First-principles data

Calculations on wurtzite AlN with P on 4.17% of the anion sites (stress-free, Al48P2N46 cell, single domain) with HSE06 hybrid DFT (remark: not checked against measurements) yield an e33 piezoelectric coefficient of 1.53 C m⁻², an e31 piezoelectric coefficient of -0.54 C m⁻², an e15 piezoelectric coefficient of -0.30 C m⁻² and a piezoelectric modulus e31,f of a laterally clamped film of -0.97 C m⁻².
With HSE06 hybrid DFT, we obtain for boron- and yttrium-codoped wurtzite AlN, with 12.5% and 12.5% of cation sites occupied, respectively (unstressed, disorder represented by a single Al₃₆B₆Y₆N₄₈ quasirandom cell) (remark: not checked against measurements) a unit-cell parameter a of 3.166 Å and a c of 4.982 Å.
With r2SCAN molecular dynamics, we obtain for one impact of a neutral 25 eV Cl atom on rearranged form of amorphous SiO2 with F (projectile launched perpendicular to the surface, aimed to miss fluorine 1.4 Å deep by 0.56 Å and silicon 2.3 Å deep by 0.92 Å, 0 K substrate, depths taken from the highest host atom, negative above it) (remark: one trajectory, not a mean; a learned potential made the glass) a potential energy gained by the system at time 0.8 fs of -0.05 eV, a potential energy gained by the system at time 6.2 fs of -0.04 eV, a potential energy gained by the system at time 11.6 fs of 0.80 eV, a potential energy gained by the system at time 17.3 fs of 6.52 eV, a potential energy gained by the system at time 20.3 fs of 8.63 eV and a potential energy gained by the system at time 26 fs of 4.39 eV.
With scalar-relativistic ωB97M-V, we obtain for the In–Bi pair (neutral atoms, isolated) (collision: head-on, energy: CM frame, electronic state: lowest found) (remark: not checked against measurements; lacks spin-orbit coupling, which matters here) a minimum interatomic separation R_min in a collision at 1 eV of 2.202 Å, a minimum interatomic separation R_min in a collision at 3 eV of 2.054 Å, a minimum interatomic separation R_min in a collision at 10 eV of 1.819 Å, a minimum interatomic separation R_min in a collision at 30 eV of 1.569 Å and a minimum interatomic separation R_min in a collision at 100 eV of 1.288 Å.
With B2GP-PLYP-D3(BJ)//ωB97X-D3(BJ), we obtain for the gas-phase dissociation BH2(OMe) → BH2 + OCH3 (remark: not checked against measurements) a 0 K bond dissociation energy of 5.96 eV.
Calculations on Ce:ZrO₂, tetragonal P42/nmc, 12.5% cation-site substitution, dopants ordered into adjacent cation planes in turn perpendicular to the polar-phase b axis (Zr₂₈Ce₄O₆₄ cell at its equilibrium lattice parameters) with DFT-LDA yield a short lattice constant of the pseudocubic cell of 5.076 Å, a pseudocubic lattice parameter bpc, with apc ≤ bpc ≤ cpc of 5.080 Å and a longest pseudocubic lattice parameter of 5.139 Å.
With BEEF-vdW on rescaled rev-vdW-DF2 geometries, we obtain for C in place of one Rh atom 4.3 Å below the Al/Rh-terminated RhAl(110) surface (C relaxes off the site) (remark: the same calculation in rev-vdW-DF2 missed its lab check on pure metals) a ΔE for host + CH₄(g) → host with C in place of one Rh + 2 H₂(g) + Rh(s) of 6.67 eV.
With r2SCAN meta-GGA, we obtain for a Ti atom (bonded to 3 N at 2.05 to 2.14 Å, 1 O at 2.19 Å and 1 Hf at 3.46 Å; in the electrode's outer plane that the polarization points away from) in a stack of orthorhombic Hf₀.₅Zr₀.₅O₂ sandwiched between two TiN(111) electrodes (remark: one small model of the interface; the stack's own moments are left out) a ground-state Bader charge of Ti of 1.28 e.
With ωB97X-D3(BJ), we obtain for the gas-phase ligand exchange Pt(CH3)2(cod) + BH3 → PtH(CH3)(cod) + BH2CH3 (cod: 1,5-cyclooctadiene) a ΔS of reaction at 1 bar and 298 K of 34.0 J/(mol K) and a ZPE correction to ΔH_rxn of 2.2 kJ mol⁻¹.
With optB88-vdW//rev-vdW-DF2, we obtain for the formation of CCHCHCC* and H* from CHCHCHCC* on the Mo/N-terminated β-Mo₂N(001) slab (remark: the same calculation in rev-vdW-DF2 missed its lab check) an ETS − EIS, with the adsorbed reactant as initial state of 1.03 eV.
With transition-state theory on rev-vdW-DF2//r2SCAN+rVV10, we obtain for the reaction Hf(NMe2)4 → C8H23HfN4* + H* (by C-H scission; Hf(NMe2)4 = tetrakis(dimethylamido)hafnium) at a full inhibitor layer of 3-hexyne (bound by hexyne → C6H9* + ½ H2; 3.0 per nm²) on clean Pt(111) (10 Pa gas pressure, 1.67 nm² cell) (remark: not checked against measurements; a product has no bond to the surface, and might desorb; with estimated vibrations) a lg(k_rev/s⁻¹), T = 250 °C of 8.9.
Calculations on the gas-phase reaction Al(CH3)2Cp → Al(CH2)Cp + CH4 with r2SCAN+rVV10//PBE0-D3(BJ) (remark: the same calculation in ωB97M-V missed its lab check on main-group barriers) yield an enthalpy barrier at 298 K for one step of 289.0 kJ mol⁻¹.
With optB88-vdW//rev-vdW-DF2, we obtain for SiHOH adsorbed on Si-terminated tetragonal MoSi2(112) (remark: the same calculation in rev-vdW-DF2 missed its lab check) a ΔEf (vs. H₂O(g), SiH₄(g), H₂(g)) of -1.32 eV.
Calculations on S-site Cl in free-standing 1T-SnS₂ single layer with r2SCAN+rVV10 (remark: a shallow level, mostly set by the cell's size; depends on the cell's size; such values missed their lab check) yield an ε(0/+) − Ev of 1.56 eV, an Ec − ε(0/+) of 0.40 eV and a vacuum-aligned ε(+1/0) of -5.56 eV.
With ωB97M-V//r2SCAN+rVV10, we obtain for an inhibitor layer of pentanenitrile (bound by BuCN + H* → C5H10N*) on amorphous Al2O3 with 7.2 OH per nm² (1.11 nm² cell) (remark: r2SCAN+rVV10 missed its lab check on layers' densities and losses; one patch of a glass that a learned potential made; sensitive to the site; the slab has a lower form; this layer may not form) a saturation density of molecules, until sites are exhausted or further molecules bind over 0.5 eV more weakly than the first of 4.5 molecules per nm².
Calculations on Si (silicon) in Fd3̄m (stretched along [100], otherwise unconstrained) with r2SCAN meta-GGA yield a transverse strain along [010] at 15% tensile strain of -2.8 %, a transverse strain along [010] at 17.5% tensile strain of -3.0 %, a transverse strain along [010] at 20% tensile strain of -3.2 %, a transverse strain along [010] at 22.5% tensile strain of -3.5 %, a transverse strain along [010] at 25% tensile strain of -3.8 % and a transverse strain along [010] at 27.5% tensile strain of -4.5 %.